First-principles data

compound, symmetry, case, method, result, measured
MgCu2HfTe4, "I-4, #82", -, PBEsol, electron effective mass 0.50 m_e, -
SiGe2C, "P3m1, #156", -, PBE, calculated band gap 0.00 eV, -
rock-salt CdTe, -, -, PBEsol, transverse speed of sound in a polycrystal 1.731 km/s; elastic Debye temperature 192.4 K, "CdTe (F-43m): Debye temperature 160 K (calorimetric, limit T to 0 K); CdTe (zincblende, F-43m): transverse speed of sound 1.7 km/s (300 K)"
SnTiO3, "Amm2, #38", 5 GPa, PBEsol, electron effective mass 0.85 m_e, -